Computed values

With r2SCAN, we obtain for Ga5AlPN5 (P3m1, No. 156) a ρ of 5.293 g cm⁻³, a mean distance to the closest neighbouring atom of 1.969 Å, a lattice parameter a of 3.266 Å, a lattice parameter c of 16.19 Å and an average distance from the N site to its 4 nearest neighbors of 1.969 Å. With r2SCAN, we obtain for Ta2WSiC4 (P3m1, No. 156) a ρ of 10.05 g cm⁻³, a mean distance to the closest neighbouring atom of 1.977 Å, a lattice parameter a of 3.251 Å, a lattice parameter c of 11.22 Å and an average distance from the W site to its 4 nearest neighbors of 2.061 Å.